| formula | symmetry | case | theory | largest lasting moment of a d shell in the paramagnet [μB] | largest instantaneous moment of a d shell [μB] | mass enhancement of the quasiparticles |
|---|---|---|---|---|---|---|
| Ni4Co4N | I4/mmm | uniaxial strain ε = +3.6% along [001] | PBEsol+DMFT | 0.763 | 1.602 | 2.452 |
| triiron boride | I-42m | -1.2% (100) biaxial strain | PBEsol+DMFT | 0.946 | 1.978 | 2.114 |